monoclinic hafnium oxide (P21/c), defect pair of carbon on the oxygen site and a hydrogen interstitial defect by HSE06 → magnetic moment (q = +3) 0 Bohr magnetons, magnetic moment (q = +1) 0 Bohr magnetons, magnetic moment (q = -1) 0 Bohr magnetons, magnetic moment (q = -3) 0 Bohr magnetons